Calculated properties

With r2SCAN, we obtain for a neutral Zn antisite on the Al site in tetragonal AlZn (space group P4/nmm) (Zn-rich limit, 32-atom supercell) a formation energy of 0.2 eV. With optB88-vdW, we obtain for a neutral vacancy on the Te sublattice in hexagonal ZrHfCTe (space group P6<sub>3</sub>mc) (32-atom cell, chemical potentials of the pure elements) (remark: doubtful: it includes the strain energy of another functional's geometry) a formation energy of 2.7 eV. With r2SCAN, we obtain for a neutral Ti antisite on the La site in tetragonal Rh<sub>2</sub>Ti<sub>2</sub>La (space group I4/mmm) (25-atom cell, chemical potentials of the pure elements) (remark: doubtful: a missing or small moment may come from starting with too little spin, or none) a formation energy of 2.1 eV. Calculations on a neutral La interstitial in LaRhGa5 (space group P4/mmm) (28-atom cell, from the pure elements) with r2SCAN yield a formation energy of -1.8 eV.